First-principles data

Compound	Symmetry	System	Theory	Remark	ΔE_rxn per atom removed (overall reaction) [eV]
a-Al2O3 with 7.2 F/nm²	-	reaction Al* + 3 F* + TMEDA(g) → Al vacancy + AlF3(TMEDA)(g) (TMEDA = tetramethylethylenediamine) at a top Al atom (originally bonded to 2 O and 2 F), 1.11 nm² cell	rev-vdW-DF2//r²SCAN+rVV10	not checked against measurements; one patch of a glass that a learned potential made; the surface is metastable, as it has a lower form	0.77
clean surface of amorphous HfO2	-	reaction Hf* + 4 CF3COOH(g) → Hf vacancy holding 4 H + Hf(CF3COO)4(g) at a top Hf atom (originally bonded to 5 O), 1.19 nm² cell	RPBE//r²SCAN+rVV10	r2SCAN+rVV10 missed its lab check on which materials etch; one patch of a glass that a learned potential made	-2.10
GaF3(01-12) at its sixfold site	-	reaction Ga* + 3 F* + CH4(g) → Ga vacancy + GaF2(CH3)(g) + HF(g) at a top Ga atom (originally bonded to 6 F), 2.01 nm² cell	rev-vdW-DF2//r²SCAN+rVV10	r2SCAN+rVV10 missed its lab check on which materials etch	4.09
(100) HfF4 surface	-	reaction Hf* + 4 F* + 2 Ga(NMe2)3(g) → Hf vacancy + HfF2(NMe2)2(g) + 2 GaF(NMe2)2(g) at a top Hf atom (originally bonded to 6 F), 1.52 nm² cell	HSE06-D3(BJ)//r²SCAN+rVV10	r2SCAN+rVV10 missed its lab check on which materials etch	4.00
bulk rhodium	Fm-3m	etch reaction Rh(s) + 3 Hhfac(g) → Rh(hfac)3(g) + 1.5 H2(g)	r²SCAN+rVV10	-	0.22
AgCl(100)	-	reaction Ag* + Cl* + HNMe2(g) → Ag vacancy + Ag(NMe2)(g) + HCl(g) at a top Ag atom (originally bonded to 4 Cl), 1.81 nm² cell	r²SCAN+rVV10	this method missed its lab check on which materials etch; the whole slab distorted, so it may not be the real surface	4.69
glassy ZrF4	-	reaction Zr* + 4 F* + 2 SiCl4(g) → Zr vacancy + ZrF2Cl2(g) + 2 SiFCl3(g) at a top Zr atom (originally bonded to 6 F), 1.39 nm² cell	ωB97M-V//r²SCAN+rVV10	r2SCAN+rVV10 missed its lab check on which materials etch; one site of one small amorphous model	2.37
amorphous HfOF2	-	reaction Hf* + 4 F* + 3 Hhfac(g) → Hf vacancy + HfF(hfac)3(g) + 3 HF(g) at a top Hf atom (originally bonded to 6 F), 1.39 nm² cell	r²SCAN+rVV10	this method missed its lab check on which materials etch; one site of one small amorphous model	2.35
fluorinated anatase TiO2(101) at an F density of 10.3 per nm²	-	reaction Ti* + 4 F* + Al(CH3)3(g) → Ti vacancy + TiF3(CH3)(g) + AlF(CH3)2(g) at a top Ti atom (originally bonded to 4 O and 2 F), 1.16 nm² cell	rev-vdW-DF2//r²SCAN+rVV10	r2SCAN+rVV10 missed its lab check on which materials etch	2.82
bulk crystalline YF3	Pnma	etch reaction YF3(s) + 3 H2(g) → YH3(g) + 3 HF(g)	r²SCAN+rVV10	-	12.28
α-AlF3(01-12) at the pentacoordinated surface site	-	reaction Al* + 3 F* + CO(g) → Al vacancy + AlF3(CO)(g) at a top Al atom (originally bonded to 5 F), 1.92 nm² cell	ωB97M-V//r²SCAN+rVV10	not checked against measurements	4.84
HfF4(100)	-	reaction Hf* + 4 F* + HBr(g) → Hf vacancy + HfF3Br(g) + HF(g) at a top Hf atom (originally bonded to 6 F), 1.52 nm² cell	RPBE//r²SCAN+rVV10	r2SCAN+rVV10 missed its lab check on which materials etch	1.02
(01-12) InF3 surface	-	reaction In* + 3 F* + 3 C2H6(g) → In vacancy + In(C2H5)3(g) + 3 HF(g) at a top In atom (originally bonded to 6 F), 1.17 nm² cell	RPBE//r²SCAN+rVV10	r2SCAN+rVV10 missed its lab check on which materials etch	6.28
MgCl2(10-14)	-	reaction Mg* + 2 Cl* + C2H6(g) → Mg vacancy + MgCl(C2H5)(g) + HCl(g) at a top Mg atom (originally bonded to 5 Cl), 1.56 nm² cell	rev-vdW-DF2//r²SCAN+rVV10	r2SCAN+rVV10 missed its lab check on which materials etch	5.30
(10-14) NiCl2 surface	-	reaction Ni* + 2 Cl* + 2 NH3(g) → Ni vacancy + NiCl2(NH3)2(g) at a top Ni atom (originally bonded to 5 Cl), 1.44 nm² cell	ωB97M-V//r²SCAN+rVV10	not checked against measurements; another spin state is close in energy	1.16
bulk copper	Fm-3m	etch reaction Cu(s) + Hacac(g) → Cu(acac)(g) + 0.5 H2(g)	r²SCAN+rVV10	-	2.53
(110) ZnF2 surface	-	reaction Zn* + 2 F* + SiH4(g) → Zn vacancy + ZnHF(g) + SiH3F(g) at a top Zn atom (originally bonded to 5 F), 1.65 nm² cell	RPBE//r²SCAN+rVV10	r2SCAN+rVV10 missed its lab check on which materials etch	1.03
(110) MgF2 surface	-	reaction Mg* + 2 F* + SiH4(g) → Mg vacancy + MgHF(g) + SiH3F(g) at a top Mg atom (originally bonded to 5 F), 1.58 nm² cell	RPBE//r²SCAN+rVV10	r2SCAN+rVV10 missed its lab check on which materials etch	4.94
ScF3(100) surface at its five-coordinated site	-	reaction Sc* + 3 F* + CH4(g) → Sc vacancy + ScF2(CH3)(g) + HF(g) at a top Sc atom (originally bonded to 5 F), 1.62 nm² cell	RPBE//r²SCAN+rVV10	r2SCAN+rVV10 missed its lab check on which materials etch; the vacancy's form may be peculiar to r2SCAN+rVV10	7.21
clean In2O3(111), bixbyite (D5_3) structure	-	reaction In* + 3 HCl(g) + pyridine(g) → In vacancy holding 3 H + InCl3(py)(g) (py = pyridine) at a top In atom (originally bonded to 5 O), 1.78 nm² cell	ωB97M-V//r²SCAN+rVV10	not checked against measurements; the last uptake includes an O atom's return to its site	-2.79
bulk crystalline LaF3	P-3c1	etch reaction LaF3(s) + CH3SH(g) → LaF2(SCH3)(g) + HF(g)	HSE06-D3(BJ)//r²SCAN+rVV10	only r2SCAN+rVV10 has a lab check's verdict	5.28
δ-ZnCl2(100) surface	-	reaction Zn* + 2 Cl* + C2H6(g) → Zn vacancy + ZnCl(C2H5)(g) + HCl(g) at a top Zn atom (originally bonded to 4 Cl), 1.82 nm² cell	rev-vdW-DF2//r²SCAN+rVV10	r2SCAN+rVV10 missed its lab check on which materials etch	3.56
fluorinated beta-Ga2O3(010), 11.6 F/nm²	-	reaction Ga* + 3 F* + iPrOH(g) → Ga vacancy + GaF2(OiPr)(g) + HF(g) at a top Ga atom (originally bonded to 3 F and 2 O), 1.37 nm² cell	rev-vdW-DF2//r²SCAN+rVV10	r2SCAN+rVV10 missed its lab check on which materials etch; the surface is metastable, as it has a lower form	4.08
(10-14) CoCl2 surface	-	reaction Co* + 2 Cl* + 2 CH3CN(g) → Co vacancy + CoCl2(CH3CN)2(g) at a top Co atom (originally bonded to 5 Cl), 1.49 nm² cell	RPBE//r²SCAN+rVV10	not checked against measurements	-0.42
(111) CaF2 surface	-	reaction Ca* + 2 F* + NH3(g) → Ca vacancy + CaF2(NH3)(g) at a top Ca atom (originally bonded to 7 F), 1.52 nm² cell	HSE06-D3(BJ)//r²SCAN+rVV10	not checked against measurements	5.50
fluorinated (111)-oriented slab of bixbyite Y2O3 with 3.1 × 10¹⁴ fluorine atoms per cm²	-	reaction Y* + 3 F* + 3 Hacac(g) → Y vacancy + Y(acac)3(g) + 3 HF(g) at a top Y atom (originally bonded to 3 O and 3 F), 1.94 nm² cell	HSE06-D3(BJ)//r²SCAN+rVV10	r2SCAN+rVV10 missed its lab check on which materials etch	7.09
bulk crystalline ZnO	P63mc	etch reaction ZnO(s) + 2 HCl(g) + PEt3(g) → ZnCl2(PEt3)(g) + H2O(g)	ωB97M-V//r²SCAN+rVV10	only r2SCAN+rVV10 has a lab check's verdict	-1.13
glassy AlOF	-	reaction Al* + 3 F* + 3 H(Me2amd)(g) → Al vacancy + Al(Me2amd)3(g) + 3 HF(g) (Me2amd = N,N'-dimethylacetamidinate) at a top Al atom (originally bonded to 4 F and 2 O), in a rebuilt form of the surface, 1.39 nm² cell	r²SCAN+rVV10	this method missed its lab check on which materials etch; one site of one small amorphous model	6.52
bulk cobalt	P63/mmc	etch reaction Co(s) + 2 Htfac(g) → Co(tfac)2(g) + H2(g) (tfac = trifluoroacetylacetonate)	r²SCAN+rVV10	another spin state is close in energy	0.25
SnF4(001)	-	reaction Sn* + 4 F* + HCOOH(g) → Sn vacancy + SnF3(HCOO)(g) + HF(g) at a top Sn atom (originally bonded to 6 F), 1.65 nm² cell	r²SCAN+rVV10	this method missed its lab check on which materials etch	4.33
bulk ruthenium	P63/mmc	etch reaction Ru(s) + 2 HCl(g) + 3 CO(g) → RuCl2(CO)3(g) + H2(g)	rev-vdW-DF2//r²SCAN+rVV10	only r2SCAN+rVV10 has a lab check's verdict	-2.23